H at the Σ11 (113)[11̄0] STGB in bcc Mo, one solute atom per 0.99 nm²; RPBE (remark: only its sign in r2SCAN was checked against measurements); Rice-Wang change in work of separation per solute atom, solute at its most stable site on either fracture surface (negative if embrittling): -0.65 eV
aluminum at the Σ3 (111)[11̄0] symmetric tilt grain boundary in fcc copper, one solute atom per 0.66 nm²; r2SCAN (remark: only its sign was checked against measurements); Rice-Wang change in work of separation per solute atom, solute at its most stable site on either fracture surface (negative if embrittling): -0.18 eV; change in the Griffith work of interfacial separation due to the solute (most stable site on either fracture surface): -0.04 J/m^2